DFT (PBEsol) predicts that La2IrCuSb4 (P-4m2, #115) has a formation enthalpy of -0.70 eV per atom.
PET-MAD-S 1.6 (machine-learned potential) predicts that MoRu2Al (Fm-3m, #225) has a formation enthalpy of -0.38 eV per atom.
DFT (PBEsol) gives Cs2CuNbSe4 (Fddd, #70) (pressurized to 1.5 GPa) a maximum distance from Se to its first-shell neighbors of 2.406 angstrom and a volume strain ε_V of -7.417 %.
vdW-DF-C09 gives ZrSnSe4 (P-3m1, #164) a Hill-averaged shear modulus G_H of 25.11 GPa, a VRH-averaged elastic modulus E of 62.93 GPa, an elastic tensor component C11 of 115.3 GPa, an elastic tensor component C12 of 28.69 GPa, an elastic tensor component C13 of 17.62 GPa and an elastic tensor component C33 of 53.57 GPa.
PBE+D3(BJ) predicts that TaWS2Se2 (P3m1, #156) (biaxially strained by -4.5% in the (0001) plane) has a strain perpendicular to the (0001) plane of 1.406 %.
DFT (PBE) gives NbWCN (P3m1, #156) (biaxially strained by +2.25% in the (0001) plane) a volume of 11.2 Å³/atom.
DFT (PBE) predicts that Hf2SnSiO8 (I-4m2, #119) (+3% (001) biaxial strain, out-of-plane dimension fixed) has a lowest zone-centre optic mode frequency (negative when imaginary) of 30.03 cm-1, an average electronic part of the relative permittivity of 4.362, a n_avg (long-wavelength limit, mean over directions) of 2.089 and a signed birefringence (n_ε − n_ω) of 0.156.
MACE-MPA-0 (machine-learned potential) predicts that ordered ZnS0.875Se0.125 (P3m1, #156) (biaxially strained by -0.75% in the (0001) plane) has a strain energy per atom of 1.054 meV per atom and a mean in-plane stress (negative in compression) of -1.103 GPa.
DFT (PBE) gives WCo7 (Pmm2) an average DOS within approximately ±0.2 eV of the Fermi level of 1.054 states/eV per atom, a spin polarisation of the electronic states near the Fermi level of -35.32 % and a maximum site-projected spin moment of 1.646 Bohr magnetons.
DFT (PBEsol) predicts that NiSe (Fm-3m) (+1.5% biaxial strain in the (001) plane, other dimensions held) has an average DOS within approximately ±0.2 eV of the Fermi level of 0.753 states/eV per atom, a mean Fermi velocity ⟨v_F⟩ of 6.870 10⁵ m/s, a strain energy per atom of 6.065 meV per atom and a mean in-plane stress (negative in compression) of 4.416 GPa.
r2SCAN meta-GGA predicts that MnS2 (Pa-3, #205) has a volume of 14.0 Å³/atom.
DFT (PBE) predicts that HfTaNbC3 (P3m1, #156) has an average DOS within approximately ±0.2 eV of the Fermi level of 0.276 states/eV per atom.